- hexagonal Ti<sub>2</sub>Te [#194]: PBEsol lowest optical phonon at the zone centre (negative if imaginary) 74.79 cm⁻¹
- tetragonal BaHgAsH [#129], -0.5% biaxial strain in the (001) plane: PBEsol lowest optical phonon at the zone centre (negative if imaginary) 40.64 cm⁻¹
- γ′-trinickel aluminide, +1.6% biaxial strain in the (001) plane: MACE-MPA-0 (machine-learned potential) lowest optical phonon at the zone centre (negative if imaginary) 169.2 cm⁻¹
- cubic Zr<sub>2</sub>MoAu [#225], +3% biaxial strain in the (001) plane, other dimensions held: EAM (force field) lowest optical phonon at the zone centre (negative if imaginary) 83.00 cm⁻¹
- orthorhombic HgZn<sub>2</sub>SeTe<sub>2</sub> [#44], -0.5% uniaxial strain along [010]: PET-MAD-S 1.6+D3(BJ) (machine-learned potential) lowest optical phonon at the zone centre (negative if imaginary) 31.22 cm⁻¹
- ScPdGa [Cmcm]: SevenNet-0 (machine-learned potential) lowest optical phonon at the zone centre (negative if imaginary) 51.53 cm⁻¹
- monoclinic Cu<sub>2</sub>HgTiSSe<sub>3</sub> [#8], +3% shear strain between [001] and [010]: PBEsol lowest optical phonon at the zone centre (negative if imaginary) 33.27 cm⁻¹
- cubic RhSn<sub>2</sub> [#225], +1% biaxial strain in the (001) plane: N12 lowest optical phonon at the zone centre (negative if imaginary) 140.1 cm⁻¹
- ZrRhAs [F-43m]: PET-OMat-S (machine-learned potential) lowest optical phonon at the zone centre (negative if imaginary) 182.5 cm⁻¹, mean lattice thermal conductivity at 300 K 19.30 W/(m K), mean lattice thermal conductivity at 300 K with a single isotope of each element 19.70 W/(m K)
- orthorhombic platinum monogermanide: r2SCAN lowest optical phonon at the zone centre (negative if imaginary) 38.24 cm⁻¹
- rhombohedral BiAlF<sub>6</sub> [#148], at 12 GPa: PET-MAD-S 1.6 (machine-learned potential) lowest optical phonon at the zone centre (negative if imaginary) 77.72 cm⁻¹
- trigonal CoAu<sub>2</sub>In<sub>2</sub> [#156]: HSE06 (remark: doubtful) lowest optical phonon at the zone centre (negative if imaginary) 58.79 cm⁻¹